| Formula | Case | Functional | Remark | Result |
|---|---|---|---|---|
| Ge segregated at the Σ3 (111)[1-10] symmetric tilt grain boundary in fcc Cu | most stable site, solute coverage of 1 atom per 0.66 nm² | r2SCAN meta-GGA | - | closest Ge-Cu separation at the solute atom 2.55 Å; net Bader charge of the Ge solute -0.04 e; Voronoi atomic volume of segregated Ge 11.7 Å^3 |
| F_O in amorphous Ga-Zn oxide (Ga:Zn = 2:1) | O site, original bond lengths Zn–O 1.93 Å, Ga–O 1.93 Å, Ga–O 1.95 Å, Zn–O 2.08 Å | HSE06 (relaxed in HSE06) | a learned potential made the glass; not checked against measurements; one site in one model; may include the glass's own relaxation | (+/-) charge transition level below the CBM -0.13 eV |
| reaction Ni(Cp)* + H* → Ni* + CpH* on Ni-terminated δ-Ni2Si(100) (axes b < a < c) | - | RPBE//rev-vdW-DF2 | this method puts whole depositions too far uphill | reaction energy with each species adsorbed separately -0.15 eV |
| dissociation of adsorbed Ta(CH3)Cl4 into adsorbed TaCl4 and CH3 on the Al-terminated Al3Ta(110) surface | - | harmonic transition-state theory on optB88-vdW//rev-vdW-DF2 | the same calculation in rev-vdW-DF2 missed its lab check on barriers | lg(k_fwd/s⁻¹) at 200 °C 7.4; lg(k_fwd/s⁻¹) at 300 °C 8.1; lg(k_fwd/s⁻¹) at 400 °C 8.6 |
| m-HfO2 | substitutional Rh on the Hf site (Rh_Hf), net magnetization 1 μB (q = -4), 0 μB (q = -5) | HSE06 hybrid DFT | one charge is never the lowest (negative U) | (4-/5-) charge transition level above the VBM 5.06 eV; (4-/5-) charge transition level below the CBM 0.66 eV |
| pair of neutral Li and Ca atoms in vacuum | zero of energy at infinitely separated atoms, lowest electronic state obtained | scalar-relativistic LDA | not checked against measurements | interaction energy at a separation of 2.2 Å 0.725 eV; interaction energy at a separation of 2.4 Å 0.344 eV; interaction energy at a separation of 2.6 Å 0.000 eV; interaction energy at a separation of 2.8 Å -0.273 eV; interaction energy at a separation of 3 Å -0.419 eV |
| near-interface H_i at the GaN(0001)/pseudomorphic Al0.25Ga0.75N interface | 0.1 Å into the Al0.25Ga0.75N from interface 2, the N face, (000-1), of GaN against Al0.25Ga0.75N, bonded to 1 Ga + 1 N at charge +1, bonded to 1 Al + 2 Ga at charge -1 | TASK | one site in one model; the same calculation in HSE06 missed its lab check | disproportionation energy U_eff for 2 D^q → D^(q+1) + D^(q−1), q = 0 -1.98 eV |
| Si0.5Ge0.5(100)-(2×1), with one H on each dimer atom | etch step (*Ge)(*GeH)(*Si)SiH + HF(g) → (*Ge)(*GeH)SiHF + *SiH (HF breaking the Si-Si back bond), at the Si that starts bonded to H at 1.49, Si at 2.36, Ge at 2.40 and Ge at 2.45 Å, whose 2.36 Å bond breaks, 1.22 nm² cell | transition-state theory on r²SCAN+rVV10 | this method missed its lab check on barriers; one random arrangement of the alloy | log base 10 of the number of barrier crossings per second per open site from the gas at 25 °C and 1 Torr -18.5; log base 10 of the number of barrier crossings per second per open site from the gas at 250 °C and 1 Torr -9.1; log base 10 of the number of barrier crossings per second per open site from the gas at 600 °C and 1 Torr -4.0; log10(k/s⁻¹) for barrier crossing from the adsorbed state at 25 °C -12.9; log10(k/s⁻¹) for barrier crossing from the adsorbed state at 250 °C -2.2 |
| pristine W(110) | Mo(CO)6 adsorbed on a full inhibitor layer of butylphosphonic acid (bound by BuPO3H2 → PC4H10O3* + ½ H2; 5.4 per nm²), less one molecule per cell,, 1.48 nm² periodic slab model | r²SCAN+rVV10 | not checked against measurements; the reference layer relaxed to a lower form | molecular adsorption energy, E(surface + molecule) − E(surface) − E(molecule) -0.54 eV |
| 4H-SiC | complex formed by a Si antisite on the C site and substitutional Sc on the Si site (Si_C–Sc_Si), 4H polytype, charge 0, C3v symmetry, atom: the defect's Si, with 3 Si and 1 Sc as neighbours | r2SCAN meta-GGA | - | single-atom spring constant k_max along the stiffest direction with all other atoms clamped 23.7 eV/Å²; second-largest eigenvalue of the single-atom Hessian (all other atoms frozen) 23.6 eV/Å²; on-site IFC (softest axis, other atoms fixed) 16.0 eV/Å² |
| atomic H adsorbed on β-Si3N4(0001) with 6.0 OH and 6.0 NH per nm² | adsorbate density 0.67 nm^-2 | r²SCAN+rVV10 | not checked against measurements; the surface is metastable, as it has a lower form | energy of adsorption, negative when adsorption is favorable -0.12 eV; E(adsorbate/surface) − E(surface) − ½E(H2) 2.22 eV |
| splitting of chemisorbed SiCl2N(CH3)2 into adsorbed SiClN(CH3)2 and a chlorine adatom on Si-terminated CoSi2(111) | - | rev-vdW-DF2 | not checked against measurements | reaction energy with each species adsorbed separately 0.33 eV |
| pristine Ru(0001) | reaction Ti(NMe2)4 → Ti(NMe2)3* + NMe2* (Ti(NMe2)4 = tetrakis(dimethylamido)titanium) at a full inhibitor layer of acetic acid (bound by AcOH → C2H3O2* + ½ H2; 7.6 per nm²), less one molecule per cell,, at a gas pressure of 10 Pa, in a 1.57 nm² simulation cell | transition-state theory on rev-vdW-DF2//r²SCAN+rVV10 | not checked against measurements; a surface atom is drawn up, over an unknown barrier; from a constrained structure, not a true saddle; the final products' energy is unknown; with estimated vibrations | base-10 logarithm of the per-site net rate in s⁻¹ at 150 °C, assuming no competing reactions -76.7; base-10 logarithm of the per-site net rate in s⁻¹ at 250 °C, assuming no competing reactions -63.4; base-10 logarithm of the per-site net rate in s⁻¹ at 350 °C, assuming no competing reactions -54.3 |
| O interstitial in low-density amorphous InGaZnO4 (4.75 g/cm³) | at a site where it rests at charge 0 as a peroxide ion, with O bonded to Ga at 1.86 Å, and O bonded to Zn at 1.97 Å, In at 2.14 Å | HSE06 hybrid DFT | a learned potential made the glass; not checked against measurements, and a related check on crystals missed; a single hole may be bound too weakly; one site in one model | (0/-) charge transition level below the CBM 0.56 eV; (-/2-) charge transition level below the CBM 1.29 eV; (0/-) charge transition level above the VBM 2.01 eV; (-/2-) charge transition level above the VBM 1.28 eV |
| L12 HfRh3 | r²SCAN geometry | r²SCAN+SOC + Boltzmann transport with a constant mean free path | not checked against measurements | orbital MR (B ⊥ I, Bλ = 100 T nm, three-axis average) 0.30 %; orbital MR (B ⊥ I, Bλ = 1000 T nm, three-axis average) 17 %; longitudinal orbital magnetoresistance Δρ/ρ at Bℓ = 100 T nm, averaged over three axes 0.089 %; longitudinal orbital magnetoresistance Δρ/ρ at Bℓ = 1000 T nm, averaged over three axes 2.9 % |
| bromellite (BeO) | substitutional H on the O site (H_O), defect charge -1, off-center H resembling an interstitial next to a vacancy, scattering by free carriers excluded, 1e20 defects per cm³ | r²SCAN + T-matrix and Boltzmann transport | this method missed its lab check on dopants that give free carriers; the defect's scattering is probably a little low | phonon thermal conductivity normal to the c-axis at 300 K 151 W/m-K; lattice thermal conductivity along the c axis at 300 K 158 W/m-K |